compound & case & method & remark & result \\
\hline
CO2 adsorbed on Si-terminated ZrSi2(021) (axes c < a < b) & - & rev-vdW-DF2 & - & zero-point energy change on adsorption (ΔZPE) 0.01 eV; net atoms-in-molecules (AIM) charge of the adsorbate -1.47 e; change in work function due to adsorption of one adsorbate per 0.92 nm² 0.26 eV; harmonic ν_max of the adsorbate 1411 cm⁻¹ \\
CH3NCCH2 adsorbed on Al-terminated RuAl(100) & - & rev-vdW-DF2 & - & zero-point energy change on adsorption (ΔZPE) 0.06 eV; net atoms-in-molecules (AIM) charge of the adsorbate -1.64 e; change in work function due to adsorption of one adsorbate per 1.07 nm² 0.10 eV; harmonic ν_max of the adsorbate 3035 cm⁻¹ \\
Br* on N/Ti-terminated TiN(100) & - & rev-vdW-DF2 & - & zero-point energy change on adsorption (ΔZPE) 0.02 eV; net atoms-in-molecules (AIM) charge of the adsorbate -0.66 e; change in work function due to adsorption of one adsorbate per 1.07 nm² 1.04 eV; harmonic ν_max of the adsorbate 153 cm⁻¹ \\
Rh(MeCp)(chd) adsorbed on Rh(111) & chd: 1,3-cyclohexadiene & rev-vdW-DF2 & - & zero-point energy change on adsorption (ΔZPE) -0.08 eV; net atoms-in-molecules (AIM) charge of the adsorbate 0.19 e; change in work function due to adsorption of one adsorbate per 1.57 nm² -1.56 eV; harmonic ν_max of the adsorbate 3099 cm⁻¹ \\
SiI3CH2CHCH2 adsorbed on Si-terminated PtSi(011) (axes b < a < c) & - & rev-vdW-DF2 & - & zero-point energy change on adsorption (ΔZPE) 0.03 eV; net atoms-in-molecules (AIM) charge of the adsorbate -1.04 e; change in work function due to adsorption of one adsorbate per 1.58 nm² -0.45 eV; harmonic ν_max of the adsorbate 2984 cm⁻¹ \\
HCl adsorbed on Al-terminated θ-CuAl2(001) & - & rev-vdW-DF2 & some starts fell apart, so it may be short-lived & zero-point energy change on adsorption (ΔZPE) 0.02 eV; net atoms-in-molecules (AIM) charge of the adsorbate -0.14 e; change in work function due to adsorption of one adsorbate per 1.46 nm² 0.37 eV; harmonic ν_max of the adsorbate 2270 cm⁻¹ \\
SiCl3N(C(CH3)(NCH3))(CH3) adsorbed on Si-terminated IrSi(011) (axes b < a < c) & - & rev-vdW-DF2 & a lower, chelated state may have been missed & zero-point energy change on adsorption (ΔZPE) 0.05 eV; net atoms-in-molecules (AIM) charge of the adsorbate -0.09 e; change in work function due to adsorption of one adsorbate per 1.57 nm² -1.09 eV; harmonic ν_max of the adsorbate 3077 cm⁻¹ \\
surface-bound SiCl2 on silicon-terminated Mo5Si3(110) & - & rev-vdW-DF2 & - & zero-point energy change on adsorption (ΔZPE) 0.04 eV; net atoms-in-molecules (AIM) charge of the adsorbate -0.27 e; change in work function due to adsorption of one adsorbate per 1.01 nm² 0.51 eV; harmonic ν_max of the adsorbate 501 cm⁻¹ \\
HCl adsorbed on Ru(0001) & - & rev-vdW-DF2 & some starts fell apart, so it may be short-lived & zero-point energy change on adsorption (ΔZPE) 0.03 eV; net atoms-in-molecules (AIM) charge of the adsorbate 0.03 e; change in work function due to adsorption of one adsorbate per 1.02 nm² -0.45 eV; harmonic ν_max of the adsorbate 2611 cm⁻¹ \\
AlH2Cl on the Al/Ir-terminated (110) surface of IrAl & - & rev-vdW-DF2 & a bond is so stretched that an adsorbate may be little more than its pieces & zero-point energy change on adsorption (ΔZPE) 0.05 eV; net atoms-in-molecules (AIM) charge of the adsorbate 0.87 e; change in work function due to adsorption of one adsorbate per 1.02 nm² -0.02 eV; harmonic ν_max of the adsorbate 1940 cm⁻¹ \\
SiCl4 on the Ru/Si-terminated CsCl-type RuSi(110) surface & - & rev-vdW-DF2 & - & zero-point energy change on adsorption (ΔZPE) 0.01 eV; net atoms-in-molecules (AIM) charge of the adsorbate -0.03 e; change in work function due to adsorption of one adsorbate per 0.97 nm² -0.48 eV; harmonic ν_max of the adsorbate 596 cm⁻¹ \\
Mo((CH3)3CN)2(N(CH3)2)2 adsorbed on Mo(321) & - & rev-vdW-DF2 & some starts fell apart, so it may be short-lived & zero-point energy change on adsorption (ΔZPE) -0.04 eV; net atoms-in-molecules (AIM) charge of the adsorbate -1.62 e; change in work function due to adsorption of one adsorbate per 1.67 nm² -0.98 eV; harmonic ν_max of the adsorbate 3087 cm⁻¹ \\